Crystal & Symmetry & System & Method & Remark & Result & lab value \\
\hline
potassium scandium copper iodide (K$_{2}$ScCuI$_{6}$) & Fm$\bar{3}$m & - & PET-OMat-S (machine-learned potential) & - & elastic constant C11 15.12 GPa; elastic constant C12 23.16 GPa; elastic constant C44 9.02 GPa & - \\
SnGeSiN$_{4}$ & I2$_{1}$2$_{1}$2$_{1}$ & - & PET-OMAD-S (machine-learned potential) & - & energy of formation -0.4 eV per atom & - \\
HfSnGeSiSe$_{8}$ & P2 & - & DFT (PBEsol) & - & volume 23 Å³ per atom & - \\
V$_{4}$AlC$_{3}$ MAX phase & - & - & MACE-MPA-0 (machine-learned potential) & - & volume 10 Å³ per atom & - \\
ordered Sn$_{0.5}$Si$_{0.5}$O$_{2}$ & C2 & - & SevenNet-l3i5 (machine-learned potential) & without LO-TO splitting & top optical phonon 1130 cm⁻¹ & - \\
quartz (SiO$_{2}$) & P3$_{1}$21 & (0001) in-plane biaxial strain of +0.75% & DFT (r2SCAN) & - & mean electron mass 0.50 electron masses & SiO2 (amorphous): electron mass 0.5 m_e (film, tunnelling effective mass, thermally grown thin oxide, Fowler-Nordheim tunnelling) \\
D022 TiAl$_{3}$ & - & - & DFT (PBE) & - & density of states within about 0.2 eV of the Fermi level 0.431 states/eV per atom; mean Fermi velocity 4.650 10⁵ m/s & - \\
lead tin zirconium oxide (Pb$_{2}$SnZr$_{3}$O$_{9}$) & P$\bar{3}$m1 & - & DFT (PBE) & - & theoretical smallest direct gap 2.250 eV & - \\
ordered Hf$_{0.5}$Zr$_{0.25}$Ti$_{0.25}$O$_{2}$ & Cmmm & (010) in-plane biaxial strain of +2.4% & PET-OMat-S (machine-learned potential) & - & volume 13 Å³ per atom & - \\
ordered Zn$_{0.25}$Hg$_{0.75}$S & Cm & - & PET-OMAD-S (machine-learned potential) & without LO-TO splitting & top optical phonon 302 cm⁻¹ & - \\
PbZr$_{3}$C$_{2}$Ge$_{2}$ & Cmm2 & - & DFT (PBE) & - & density of states within about 0.2 eV of the Fermi level 0.594 states/eV per atom & - \\
Sc2InGa2N5 & R-3m & - & PET-OMat-S (machine-learned potential) & - & lowest optical phonon at the zone centre (negative if imaginary) -138.3 cm⁻¹ & - \\
Cd2CuO2Cl2 & I4/mmm & - & rev-vdW-DF2 & - & density 6.074 g/cm³; mean distance to the nearest neighbour 2.312 Å; lattice constant a 3.906 Å; lattice constant c 14.02 Å; mean distance from the Cd site to its 4 nearest neighbours 2.496 Å & - \\
ZnSiO3 & C2/m & - & HSE06@PBE & - & theoretical smallest direct gap 4.552 eV & - \\
KMgNiO$_{6}$I & P312 & (0001) in-plane biaxial strain of +2.4% & CHGNet 0.3.0+D3(BJ) (machine-learned potential) & - & volume 16 Å³ per atom & - \\
Ge$_{2}$Ga$_{2}$S$_{5}$ & P$\bar{3}$m1 & - & rev-vdW-DF2 & - & volume 19 Å³ per atom & - \\
TaSiC2 & P3m1 & - & DFT (PBEsol) & - & energy of formation 0.4 eV per atom & - \\
indium gallium aluminum antimonide (InGaAlSb$_{3}$) & P3m1 & +3.6% [11$\bar{2}$0] uniaxial strain, lateral dimensions fixed & DFT (PBEsol) & - & energy relative to the unstrained cell 9.610 meV/atom; uniaxial stress, positive in tension 2.806 GPa & - \\
ZnHgSeTe & Pmm2 & - & PET-OMat-S (machine-learned potential) & - & volume 30 Å³ per atom & - \\
ordered Ga$_{0.5}$In$_{0.5}$P & Ima2 & - & DFT (PBEsol) & - & density 4.511 g/cm³; mean distance to the nearest neighbour 2.406 Å; lattice constant a 8.006 Å; lattice constant b 8.019 Å; lattice constant c 11.31 Å; mean distance from the In site to its 4 nearest neighbours 2.514 Å & - \\
NiAs-type SnCu & - & +1% [0001] uniaxial strain, lateral dimensions fixed & DFT (r2SCAN) & without LO-TO splitting & top optical phonon 219 cm⁻¹ & - \\
CdGe$_{2}$SnO$_{5}$ & P3m1 & - & DFT-LDA & - & density of states within about 0.2 eV of the Fermi level 0.094 states/eV per atom & - \\
iron lead tantalum oxide (FePb$_{2}$TaO$_{6}$) & Fm$\bar{3}$m & (111) in-plane biaxial strain of +2% & DFT (PBE) & doubtful & net moment 0.5 μB per atom & - \\
InBAsP & Pmm2 & - & DFT (PBEsol) & - & energy of formation 0.1 eV per atom & - \\
SnC & P63mc & -3% uniaxial strain along [1-100] & DFT (PBEsol) & - & mean electron mass 0.10 electron masses & - \\
lutetium scandium aluminum oxide (Lu$_{2}$ScAlO$_{6}$) & I4/m & - & DFT (PBEsol) & - & mean electron mass 0.93 electron masses & - \\
Cu2BiSb & P-6m2 & -3% biaxial strain in the (0001) plane & PET-OMAD-S (machine-learned potential) & - & energy relative to the unstrained cell 14.85 meV/atom; mean in-plane stress, positive in tension -4.073 GPa & - \\
PbSi$_{4}$C$_{5}$ & P3m1 & - & DFT (PBE) & - & volume 12 Å³ per atom & - \\
ScGa$_{2}$BP$_{4}$ & Pm & at a pressure of 4 GPa & RPBE & - & hole mass (harmonic mean over directions) 0.650 m_e & - \\
SnMoS4 & P-6m2 & +1.5% biaxial strain in the (0001) plane & PET-MAD-S 1.6+D3(BJ) (machine-learned potential) & - & energy relative to the unstrained cell 6.957 meV/atom; mean in-plane stress, positive in tension 3.618 GPa & - \\
ordered W$_{0.5}$Mo$_{0.5}$S$_{0.75}$Se$_{1.25}$ & Cm & (100) in-plane biaxial strain of +1% & optB88-vdW & - & mean electron mass 0.58 electron masses & - \\
half-Heusler TiPtGe & F$\bar{4}$3m & (001) in-plane biaxial strain of -0.8% & DFT (PBEsol) & - & hole mass (harmonic mean over directions) 0.647 m_e; energy relative to the unstrained cell 1.381 meV/atom; mean in-plane stress, positive in tension -1.519 GPa & - \\